Simulation summary

YTaGa (P4/nmm) was studied in BEEF-vdW, where its density of states within about 0.2 eV of the Fermi level equals 0.706 states/eV per atom.
Within PET-OMAD-S (machine-learned potential), In2Ga4AlAs7 (R3m) is found to have a shear modulus (Hill average) of 31.10 GPa, a Young's modulus (Hill average) of 79.64 GPa, an elastic constant C11 of 107.1 GPa, an elastic constant C12 of 39.52 GPa, an elastic constant C13 of 32.63 GPa and an elastic constant C33 of 120.2 GPa.